Simulation summary

tetragonal ordered NiGa0.5Al0.5 (P4/mmm, tetragonal) was studied in r²SCAN, where its magnitude of e²qQ/h at the Ga site equals 5.16 MHz, its highest Ga NQR frequency equals 2.58 MHz, its aluminum electric field gradient (Vzz) equals 0.42 ×10²¹ V/m², its Al quadrupolar asymmetry parameter ηQ equals 0.00, its magnitude of e²qQ/h at the Al site equals 1.49 MHz and its highest Al NQR frequency equals 0.448 MHz.

Within r2SCAN+rVV10, tetragonal Pd2BaGeSe4 (I-42m, tetragonal) is found to have a magnitude of e²qQ/h at the Ge site of 0.323 MHz, a highest Ge NQR frequency of 0.054 MHz, a selenium electric field gradient (Vzz) of -32.4 ×10²¹ V/m² and a Se quadrupolar asymmetry parameter ηQ of 0.56.

tetragonal ZrMn4Si2 (zirconium manganese silicide) (P42/mnm, tetragonal) was studied in r²SCAN, where its magnitude of e²qQ/h at the Mn site equals 23.0 MHz, its highest Mn NQR frequency equals 6.83 MHz, its silicon electric field gradient (Vzz) equals 1.84 ×10²¹ V/m² and its Si quadrupolar asymmetry parameter ηQ equals 0.71.

Within r²SCAN, GdVO4 (P4/nbm) is found to have a magnitude of e²qQ/h at the V site of 9.28 MHz, a highest V NQR frequency of 1.99 MHz, an oxygen electric field gradient (Vzz) of -3.93 ×10²¹ V/m², an O quadrupolar asymmetry parameter ηQ of 0.65, a magnitude of e²qQ/h at the O site of 2.43 MHz and a highest O NQR frequency of 0.683 MHz.

Within r2SCAN+rVV10, triclinic C14H13NO3S (P-1, triclinic) is found to have a magnitude of e²qQ/h at the S site of 9.95 MHz and a highest S NQR frequency of 5.01 MHz.

monoclinic Ta-Cr-Mn-Al compound Ta2CrMn8Al (Cm, monoclinic) was studied in r²SCAN, where its magnitude of e²qQ/h at the Al site equals 2.94 MHz and its highest Al NQR frequency equals 0.873 MHz.

orthorhombic CuScSnTe3 (copper scandium tin telluride) (Pnma, orthorhombic) was studied in r2SCAN+rVV10, where its magnitude of e²qQ/h at the Sc site equals 5.42 MHz, its highest Sc NQR frequency equals 1.10 MHz, its tin electric field gradient (Vzz) equals 3.36 ×10²¹ V/m² and its Sn quadrupolar asymmetry parameter ηQ equals 0.27.

Within r2SCAN+rVV10, monoclinic C13H13NOS (Pc, monoclinic) is found to have a magnitude of e²qQ/h at the N site of 3.78 MHz, a highest N NQR frequency of 3.11 MHz, a sulfur electric field gradient (Vzz) of -27.3 ×10²¹ V/m², a S quadrupolar asymmetry parameter ηQ of 0.58, a magnitude of e²qQ/h at the S site of 45.9 MHz and a highest S NQR frequency of 24.2 MHz.

Within r2SCAN+rVV10, orthorhombic BaErCuSe3 (barium erbium copper selenide) (Cmcm, orthorhombic) is found to have a magnitude of e²qQ/h at the Cu site of 5.06 MHz and a highest Cu NQR frequency of 2.76 MHz.

monoclinic Ba2Cu2HfSe5 (barium copper hafnium selenide) (C2/m, monoclinic) was studied in r2SCAN+rVV10, where its magnitude of e²qQ/h at the Cu site equals 8.38 MHz, its highest Cu NQR frequency equals 4.19 MHz, its hafnium electric field gradient (Vzz) equals -18.1 ×10²¹ V/m², its Hf quadrupolar asymmetry parameter ηQ equals 0.39, its magnitude of e²qQ/h at the Hf site equals 1472 MHz and its highest Hf NQR frequency equals 311 MHz.

Within r²SCAN, tetragonal La2Fe3CoSi4 (lanthanum iron cobalt silicide) (P-4m2, tetragonal) is found to have a magnitude of e²qQ/h at the Co site of 7.00 MHz and a highest Co NQR frequency of 1.45 MHz.

orthorhombic In2AgCu2MgY3 (Amm2, orthorhombic) was studied in r²SCAN, where its magnitude of e²qQ/h at the Cu site equals 16.8 MHz, its highest Cu NQR frequency equals 8.62 MHz, its silver electric field gradient (Vzz) equals 2.09 ×10²¹ V/m², its Ag quadrupolar asymmetry parameter ηQ equals 0.65, its indium electric field gradient (Vzz) equals -7.69 ×10²¹ V/m² and its In quadrupolar asymmetry parameter ηQ equals 0.01.

Within r²SCAN, Sc2MnIn (P4/mmm) is found to have a magnitude of e²qQ/h at the Mn site of 24.3 MHz, a highest Mn NQR frequency of 7.28 MHz, an indium electric field gradient (Vzz) of -7.16 ×10²¹ V/m², an In quadrupolar asymmetry parameter ηQ of 0.00, a magnitude of e²qQ/h at the In site of 134 MHz and a highest In NQR frequency of 22.3 MHz.

Within r²SCAN, orthorhombic Pd-Cu-Ga compound Pd5Cu2Ga (Pbam, orthorhombic) is found to have a magnitude of e²qQ/h at the Ga site of 14.8 MHz and a highest Ga NQR frequency of 7.66 MHz.

tetragonal HfTiAs (hafnium titanium arsenide) (P4/nmm, tetragonal) was studied in r²SCAN, where its magnitude of e²qQ/h at the Ti site equals 7.59 MHz, its highest Ti NQR frequency equals 1.63 MHz, its arsenic electric field gradient (Vzz) equals 1.37 ×10²¹ V/m², its As quadrupolar asymmetry parameter ηQ equals 0.00, its magnitude of e²qQ/h at the As site equals 10.3 MHz and its highest As NQR frequency equals 5.14 MHz.

Within r²SCAN, monoclinic Sr-Mg-Zn compound SrMg2Zn2 (C2/m, monoclinic) is found to have a magnitude of e²qQ/h at the Mg site of 6.66 MHz, a highest Mg NQR frequency of 1.99 MHz, a zinc electric field gradient (Vzz) of 5.02 ×10²¹ V/m², a Zn quadrupolar asymmetry parameter ηQ of 0.18, a magnitude of e²qQ/h at the Zn site of 14.8 MHz and a highest Zn NQR frequency of 4.42 MHz.

cubic Sr3Ta4O12 (strontium tantalum oxide) (Im-3, cubic) was studied in r²SCAN, where its magnitude of e²qQ/h at the Ta site equals 775 MHz, its highest Ta NQR frequency equals 166 MHz, its oxygen electric field gradient (Vzz) equals -1.20 ×10²¹ V/m², its O quadrupolar asymmetry parameter ηQ equals 0.73, its magnitude of e²qQ/h at the O site equals 0.742 MHz and its highest O NQR frequency equals 0.205 MHz.

CsLiThBr6 (P-31c) was studied in r2SCAN+rVV10, where its magnitude of e²qQ/h at the Li site equals 0.012 MHz, its highest Li NQR frequency equals 0.006 MHz, its thorium electric field gradient (Vzz) equals 0.46 ×10²¹ V/m², its Th quadrupolar asymmetry parameter ηQ equals 0.00, its magnitude of e²qQ/h at the Th site equals 34.3 MHz and its highest Th NQR frequency equals 10.3 MHz.

orthorhombic CsNbSe3 (cesium niobium selenide) (Cmc21, orthorhombic) was studied in r2SCAN+rVV10, where its magnitude of e²qQ/h at the Nb site equals 48.4 MHz and its highest Nb NQR frequency equals 8.05 MHz.

Within r²SCAN, orthorhombic La-Au-In compound LaAuIn (Pnma, orthorhombic) is found to have a magnitude of e²qQ/h at the In site of 176 MHz and a highest In NQR frequency of 29.3 MHz.

hexagonal Mg2Co3Si (magnesium cobalt silicide) (P63/mmc, hexagonal) was studied in r²SCAN, where its magnitude of e²qQ/h at the Co site equals 16.2 MHz, its highest Co NQR frequency equals 3.27 MHz, its silicon electric field gradient (Vzz) equals -4.20 ×10²¹ V/m² and its Si quadrupolar asymmetry parameter ηQ equals 0.00.

Within r²SCAN, ScRu4B4 (I41/acd) is found to have a magnitude of e²qQ/h at the Ru site of 68.8 MHz, a highest Ru NQR frequency of 19.1 MHz, a boron electric field gradient (Vzz) of 0.46 ×10²¹ V/m², a B quadrupolar asymmetry parameter ηQ of 0.92, a magnitude of e²qQ/h at the B site of 0.454 MHz and a highest B NQR frequency of 0.257 MHz.

triclinic C10H8FNO2S (P-1, triclinic) was studied in r2SCAN+rVV10, where its magnitude of e²qQ/h at the S site equals 4.03 MHz, its highest S NQR frequency equals 2.19 MHz, its fluorine electric field gradient (Vzz) equals 29.2 ×10²¹ V/m² and its F quadrupolar asymmetry parameter ηQ equals 0.05.

trigonal HfZrSnC (hafnium zirconium tin carbide) (P-3m1, trigonal) was studied in r²SCAN, where its magnitude of e²qQ/h at the Zr site equals 15.7 MHz, its highest Zr NQR frequency equals 4.72 MHz, its tin electric field gradient (Vzz) equals -29.8 ×10²¹ V/m² and its Sn quadrupolar asymmetry parameter ηQ equals 0.00.

monoclinic Na2MnCrTe4 (sodium manganese chromium telluride) (P2/m, monoclinic) was studied in r2SCAN+rVV10, where its magnitude of e²qQ/h at the Cr site equals 2.43 MHz and its highest Cr NQR frequency equals 1.23 MHz.

trigonal ordered Cs1.5Na0.5BeH4 (P-3m1, trigonal) was studied in r²SCAN, where its magnitude of e²qQ/h at the Be site equals 0.190 MHz and its highest Be NQR frequency equals 0.095 MHz.

Within r²SCAN, BaAlH4I (C2/m) is found to have a magnitude of e²qQ/h at the Al site of 5.94 MHz, a highest Al NQR frequency of 1.76 MHz, an iodine electric field gradient (Vzz) of -7.27 ×10²¹ V/m², an I quadrupolar asymmetry parameter ηQ of 0.29, a magnitude of e²qQ/h at the I site of 121 MHz and a highest I NQR frequency of 35.7 MHz.

C13H11CuN3O2S (P-1) was studied in r2SCAN+rVV10, where its magnitude of e²qQ/h at the S site equals 35.8 MHz and its highest S NQR frequency equals 17.9 MHz.

orthorhombic La2SbS5 (Pbam, orthorhombic) was studied in r²SCAN, where its magnitude of e²qQ/h at the Sb site equals 12.3 MHz and its highest Sb NQR frequency equals 3.46 MHz.

Sc2NiCu3 (R-3m) was studied in r²SCAN, where its magnitude of e²qQ/h at the Ni site equals 6.52 MHz, its highest Ni NQR frequency equals 3.26 MHz, its copper electric field gradient (Vzz) equals -3.59 ×10²¹ V/m², its Cu quadrupolar asymmetry parameter ηQ equals 0.02, its magnitude of e²qQ/h at the Cu site equals 19.1 MHz and its highest Cu NQR frequency equals 9.56 MHz.

hexagonal Ni-Hf-Ga compound Ni2HfGa (P63/mmc, hexagonal) was studied in r²SCAN, where its magnitude of e²qQ/h at the Hf site equals 1190 MHz, its highest Hf NQR frequency equals 255 MHz, its gallium electric field gradient (Vzz) equals 11.3 ×10²¹ V/m², its Ga quadrupolar asymmetry parameter ηQ equals 0.00, its magnitude of e²qQ/h at the Ga site equals 46.6 MHz and its highest Ga NQR frequency equals 23.3 MHz.

Within r²SCAN, hexagonal Rh6CaGe3Sb (P-6m2, hexagonal) is found to have a magnitude of e²qQ/h at the Ge site of 37.3 MHz, a highest Ge NQR frequency of 6.06 MHz, an antimony electric field gradient (Vzz) of 4.58 ×10²¹ V/m², a Sb quadrupolar asymmetry parameter ηQ of 0.00, a magnitude of e²qQ/h at the Sb site of 60.2 MHz and a highest Sb NQR frequency of 18.0 MHz.